Within r2SCAN+rVV10, a free-standing (10-10) film of hexagonal La2O3, space group P-3m1, 4 cation layers thick (indexed on a 3.9 × 3.9 × 6.1 Å cell, 2×1 cell, with 5 H2O taken up on each face per 48 Å² cell) (remark: not checked against measurements) is found to have a relative energy with respect to bulk hexagonal P-3m1 and gas-phase H2O at 0 K of -426.6 meV per cation.